DFT (LDA) predicts that a two-dimensional (2D) nanosheet of Ge<sub>2</sub>Sb<sub>2</sub>S<sub>5</sub> has a CBM depth below vacuum of 5.15 eV.
DFT (PBE) gives a two-dimensional (2D) nanosheet of WSSe (parallel-stacked bilayer with Se in the hollow position) (remark: doubtful) a CBM depth below vacuum of 4.55 eV.
PBEsol0 gives a two-dimensional (2D) nanosheet of tungsten(IV) sulfide (WS<sub>2</sub>) (bilayer, one layer rotated by 180°, S directly above W) a CBM depth below vacuum of 3.49 eV.
PBE+D3(BJ) predicts that a sheet of PtSSe (remark: doubtful) has a CBM depth below vacuum of 4.79 eV.
PBE+D3(BJ) predicts that a two-dimensional (2D) nanosheet of tungsten(IV) selenide (WSe<sub>2</sub>) (two monolayers stacked with a 180° twist, selenium over hollow sites) has a CBM depth below vacuum of 3.60 eV.
r²SCAN+D4 predicts that a two-dimensional (2D) nanosheet of BiSbSTe<sub>2</sub> (bilayer, parallel stacking, Te over Te) (remark: doubtful) has a CBM depth below vacuum of 4.20 eV.
HSE06@PBE predicts that a sheet of CdCl2 (two layers, parallel, Cl over Cd) has a CBM depth below vacuum of 3.82 eV.
rev-vdW-DF2 predicts that a two-dimensional (2D) nanosheet of GeSc<sub>2</sub>Se<sub>2</sub>Te<sub>2</sub> (parallel bilayer, Se-on-Te stacking) (remark: doubtful) has a CBM depth below vacuum of 5.36 eV.